At the PET-MAD-S 1.6 (machine-learned potential) level, tetragonal Pt1 Ta7 [I4/mmm] (-1.5% uniaxial strain along [100]) shows a volume of 17 Å³/atom.
According to PBEsol, monoclinic Hg1 Pb1 S1 Te1 [Cm] has a lowest optical phonon at the zone centre (negative if imaginary) of -41.18 cm⁻¹.
At the HSE06 level, cubic Al2 Mn1 V1 [F-43m] (-3% uniaxial strain along [110], other dimensions held) shows a lowest optical phonon at the zone centre (negative if imaginary) of 187.7 cm⁻¹.
According to SevenNet-l3i5 (machine-learned potential), Nb2W2CN [I-4m2] has a shear modulus (Hill average) of 72.36 GPa, a Young's modulus (Hill average) of 193.3 GPa, an elastic constant C11 of 345.5 GPa, an elastic constant C12 of 131.2 GPa, an elastic constant C13 of 134.9 GPa and an elastic constant C33 of 277.7 GPa.
According to HSE06, Hg4Cd3Se2Te5 [R3m] (on the lattice of Hg4Zn3Se2Te5) has a computed band gap of 0.2 eV.
According to rVV10, trigonal Mo1 S3 Se1 Ti1 [P3m1] (+1.5% uniaxial strain along [11-20]) has a density of states within about 0.2 eV of the Fermi level of 0.435 states/eV per atom, an energy relative to the unstrained cell of 1.938 meV/atom and a uniaxial stress, positive in tension of 2.037 GPa.
At the r2SCAN level, monoclinic Ag2 Au4 In1 [Cm] shows a density of 14.77 g/cm³, a mean distance to the nearest neighbour of 2.897 Å, a lattice constant a of 9.306 Å, a lattice constant b of 4.107 Å, a lattice constant c of 6.639 Å and a β of the conventional cell of 97.74 °.
At the r2SCAN level, triclinic In1 O1 P1 Se2 Te1 [P1] shows a static dielectric constant of 9.
At the PBEsol level, Au3Sn2Pb [R32] shows a lowest optical phonon at the zone centre (negative if imaginary) of 33.23 cm⁻¹.
At the r²SCAN+D3(BJ)-ATM level, cubic AlP (+4.5% shear strain between [110] and [001]) (remark: without LO-TO splitting) shows a highest zone-center phonon frequency of 450 cm-1. Experiment gives unstrained AlP (zincblende, F-43m) a zone-centre TO phonon of 54.5 meV, or 440 cm⁻¹.
According to PBEsol, trigonal Mg1 S4 Se2 Zn5 [P3m1] (-1% biaxial strain in the (0001) plane) (remark: without LO-TO splitting) has a highest zone-center phonon frequency of 392 cm-1.
At the r2SCAN level, tetragonal Ni1 Pd1 Pt8 [P4/m] (+1.6% biaxial strain in the (001) plane) shows a volume of 15 Å³/atom.
According to PBEsol, hexagonal Hf1 Pt4 Si2 Y1 [P-6m2] (remark: without LO-TO splitting) has a highest zone-center phonon frequency of 302 cm-1.
According to AM05, monoclinic Ga1 In1 S2 Te1 [Cc] has a computed band gap of 1.6 eV.
At the PBEsol level, trigonal Mg1 Se2 Zn1 [P3m1] shows a volume of 24 Å³/atom.
According to PET-OMAD-S (machine-learned potential), trigonal Al1 F1 Li2 O2 [P-3m1] (remark: without LO-TO splitting) has a highest zone-center phonon frequency of 747 cm-1.
At the PBEsol level, hexagonal K3 P1 [P6/mmm] shows a volume of 46 Å³/atom.
According to optB88-vdW, monoclinic Lu1 O4 Ta1 [P2/c] (+1.6% uniaxial strain along [010]) has a computed smallest direct gap of 4.438 eV.
At the BLYP level, monoclinic Ba1 Li4 Sb4 Sr3 [C2/m] shows a volume of 31 Å³/atom.
According to EV93, RuSbAs [P21/c] has a density of states within about 0.4 eV of the Fermi level of 0.678 states/eV per atom.
According to r2SCAN, orthorhombic Ga1 Rh1 S1 [Pmn21] (-1% uniaxial strain along [010]) has a volume of 16 Å³/atom.
According to PET-OMAD-S (machine-learned potential), LuAlO3 [P21/m] has a volume of 13 Å³/atom.
At the PET-OMAD-S (machine-learned potential) level, tetragonal Rh1 W1 [P4/nmm] shows a lowest optical phonon at the zone centre (negative if imaginary) of 80.72 cm⁻¹.
At the PET-MAD-S 1.6+D3(BJ) (machine-learned potential) level, rhombohedral As2 Fr4 Zn1 [R-3m] shows a volume of 45 Å³/atom.
At the optB88-vdW level, hexagonal Ir3 La1 Ni2 [P6/mmm] shows a density of states within about 0.2 eV of the Fermi level of 0.916 states/eV per atom.
At the PET-OMAD-S (machine-learned potential) level, In5GaAl2O12 [P1] shows a volume of 12 Å³/atom.
According to HSE06, cubic Cu4 Mg1 Sc1 [F-43m] (-1% uniaxial strain along [111]) has a volume of 15 Å³/atom.
According to WC, zeta-V4C3 (remark: doubtful: it includes the strain energy of another functional's geometry) has an energy relative to the Cmmm structure of 8.28 meV/atom.
According to PET-OMAD-S (machine-learned potential), Pd2AlIn3 [Pn-3m] has a transverse speed of sound in a polycrystal of 1.752 km/s and an elastic Debye temperature of 215.4 K.
At the PBEsol level, Ca2N2S [C2/c] (+1.6% uniaxial strain along [010], other dimensions held) shows a lowest optical phonon at the zone centre (negative if imaginary) of 91.39 cm⁻¹.
At the PBEsol level, TiNbZn2 [P4/mmm] (+2% uniaxial strain along [100]) shows a density of states within about 0.2 eV of the Fermi level of 0.675 states/eV per atom, a mean Fermi velocity of 3.792 10⁵ m/s, an energy relative to the unstrained cell of 2.433 meV/atom and a uniaxial stress, positive in tension of 2.652 GPa.
At the PET-MAD-S 1.6 (machine-learned potential) level, cubic Au3 Te4 V1 [P-43m] (remark: without LO-TO splitting) shows a highest zone-center phonon frequency of 237 cm-1.